Computed values

At the RPBE on rescaled r2SCAN geometries level, diffusion of interstitial B in rhodium (No. 225) (remark: the same calculation in r2SCAN missed its lab check on diffusivities) shows a migration barrier for 3D diffusion without ZPE correction of 2.07 eV and an activation energy for three-dimensional migration including r2SCAN zero-point energy of 2.04 eV.